Simulation summary

the study of a defect (r2SCAN, against HSE06's band edges) gives the Co(Si) defect in 8H-SiC (P6₃mc) a defect formation energy at mid-gap under the most favorable growth conditions of 3.75 eV. the study of a defect (r2SCAN, against HSE06's band edges) gives the Cu(Pt) defect in pyrite-type PtN₂ a defect formation energy at mid-gap under the most favorable growth conditions of 1.96 eV.